DFT results

Compound; Case; Functional; Mean 2D Young's modulus [N/m]
InTe; sheet; DFT-PBEsol; 42.27
Pb2NBr; two-dimensional (2D) nanosheet; DFT-r2SCAN; 42.19